[PET-OMat-S (machine-learned potential)] GeSiCSn in P3m1, #156: V/N = 18.0 Å^3/atom
[GW (G0W0@LDA)] CsPbI3 in Pm-3m, #221: calculated VBM–CBM gap = 1.94 eV
[GGA-PBEsol] MnFePd3Ni3 in P-4m2, #115, +1% uniaxial strain along [110], other dimensions held: density of states within about 0.2 eV of the Fermi energy = 0.694 states/eV per atom, spin polarisation of the electronic states near the Fermi level = -55.05 %, largest on-site spin moment = 3.692 Bohr magnetons
[GGA-PBE] La5Sn3 in P63/mcm, #193, on the lattice of La5Bi3: density of states within about 0.4 eV of the Fermi energy = 1.212 states/eV per atom